- RbVO2F (Pmm2): r2SCAN+rVV10 crystal density 4.16 g/cm3, cohesion energy 5.17 eV atom⁻¹
- CaMn2As2 (I4/mmm): r2SCAN meta-GGA crystal density 4.87 g/cm3, cohesion energy 3.69 eV atom⁻¹
- Tm4AuN3 (Cmcm): r2SCAN meta-GGA crystal density 12.07 g/cm3, E_hull (compound itself excluded from the hull) 68 meV/atom, density of states at the Fermi energy 0.25 per eV per atom
- Y4Pt3As4 (Imm2): GGA-PBE crystal density 8.66 g/cm3, E_hull (compound itself excluded from the hull) 65 meV/atom, cohesion energy 5.34 eV atom⁻¹, density of states at the Fermi energy 0.24 per eV per atom
- GdIr3B2 (P6/mmm): r2SCAN meta-GGA crystal density 15.55 g/cm3, cohesion energy 7.03 eV atom⁻¹, density of states at the Fermi energy 0.36 per eV per atom
- Lu2O3 (R-3c), no spin: r2SCAN+U crystal density 9.72 g/cm3; vs experiment: Lu2O3 (bcc, Ia-3): density 9.42 g/cm³
- Cu4Sc2S5 (Cmc21): r2SCAN meta-GGA crystal density 4.48 g/cm3, cohesion energy 4.62 eV atom⁻¹
- Na2CaSnS4 (I-42m): r2SCAN meta-GGA crystal density 3.08 g/cm3, E_hull (compound itself excluded from the hull) 91 meV/atom, cohesion energy 3.71 eV atom⁻¹
- BaAuF (Pnma): r2SCAN meta-GGA crystal density 8.20 g/cm3, E_hull (compound itself excluded from the hull) 114 meV/atom, cohesion energy 4.50 eV atom⁻¹
- TiMn6Ga2Ge4 (P6/mmm): r2SCAN meta-GGA crystal density 7.34 g/cm3, cohesion energy 3.68 eV atom⁻¹, density of states at the Fermi energy 0.372 per eV per atom
- Ti3HgN (Pm-3m): GGA-PBEsol crystal density 8.45 g/cm3, density of states at the Fermi energy 0.91 per eV per atom
- TiMnCoSn (R-3m): GGA-PBEsol crystal density 8.66 g/cm3, density of states at the Fermi energy 0.25 per eV per atom
- CaCu3Mn4O12 (Im-3): PBE+U crystal density 5.26 g/cm3, density of states at the Fermi energy 0.21 per eV per atom
- CaTaN2 (P63/mmc): r2SCAN meta-GGA crystal density 8.64 g/cm3, E_hull (compound itself excluded from the hull) 74 meV/atom, cohesion energy 6.28 eV atom⁻¹, density of states at the Fermi energy 0.28 per eV per atom
- YMgGa (Pnma): GGA-PBE crystal density 4.40 g/cm3, E_hull (compound itself excluded from the hull) 37 meV/atom, cohesion energy 3.25 eV atom⁻¹, density of states at the Fermi energy 0.47 per eV per atom
- Rb2FeO3 (C2/c): r2SCAN meta-GGA crystal density 4.53 g/cm3, cohesion energy 4.07 eV atom⁻¹
- TlCu(CO3)(OH) (P63/m): r2SCAN+rVV10 crystal density 5.64 g/cm3, E_hull (compound itself excluded from the hull) 14 meV/atom, cohesion energy 4.63 eV atom⁻¹
- CaZnNH (P3m1): r2SCAN meta-GGA crystal density 3.94 g/cm3, cohesion energy 3.25 eV atom⁻¹
- MgZnSe2 (Pmc21): r2SCAN meta-GGA crystal density 4.19 g/cm3, E_hull (compound itself excluded from the hull) 16 meV/atom, cohesion energy 3.21 eV atom⁻¹
- Mn2CrO4 spinel (Fd-3m): r2SCAN meta-GGA crystal density 4.89 g/cm3, cohesion energy 5.04 eV atom⁻¹
- KPtTlH6 (F-43m): r2SCAN meta-GGA crystal density 5.37 g/cm3, E_hull (compound itself excluded from the hull) 14 meV/atom, cohesion energy 2.76 eV atom⁻¹
- TlSbF4 (P21/c): r2SCAN meta-GGA crystal density 6.26 g/cm3, E_hull (compound itself excluded from the hull) 0 meV/atom, cohesion energy 3.69 eV atom⁻¹
- CsKAu2 (C2/c): r2SCAN meta-GGA crystal density 6.48 g/cm3, E_hull (compound itself excluded from the hull) 28 meV/atom, cohesion energy 2.42 eV atom⁻¹
- TiTa4N5 (R-3m): r2SCAN meta-GGA crystal density 13.36 g/cm3, E_hull (compound itself excluded from the hull) 55 meV/atom, cohesion energy 7.47 eV atom⁻¹, density of states at the Fermi energy 0.20 per eV per atom